At the GGA-PBEsol level, SnZrHfGeO$_8$ in Pm, no. 6 (-1% uniaxial deformation along [001]) shows a volume of 11.7 Å³ per atom.

At the GGA-PBE level, IrRuLi$_4$O$_6$ in C2, no. 5 (under biaxial strain of +1.6% in the (010) plane) shows a calculated band gap of 0.00 eV.

According to GGA-PBE, a free-standing 2D crystal of WSeTe (+1.5% in-plane biaxial strain) has a mean distance to the nearest neighbour of 2.629 Å, a height between the outermost atoms of 3.457 Å, a shortest distance from W to its first shell of neighbours of 2.576 Å and a longest distance from W to its first shell of neighbours of 2.736 Å.

At the HSE level, VNbO2Se2 in Cmmm shows a calculated band gap of 0.00 eV.

According to GGA-PBE, Ta$_2$ScRb$_2$O$_8$ in P4/mmm, no. 123 (with the lattice vectors of Cs$_2$ScTa$_2$O$_8$) has a density of states within about 0.4 eV of the Fermi level of 0.368 states/eV per atom.

According to HSE06@PBE, a sheet of Al2TeSe (remark: doubtful) has an electron affinity of 3.53 eV.

According to GGA-PBEsol, Ta$_2$InLuO$_8$ in P2, no. 3 (under biaxial strain of +3% in the (001) plane) (remark: doubtful) has a hole mass (harmonic mean over directions) of 1.688 m_e.

At the GGA-PBE level, Al$_2$Hf$_5$C$_3$ in R$\bar{3}$m, no. 166 (at p = 4 GPa) shows a volume of 15.5 Å³ per atom.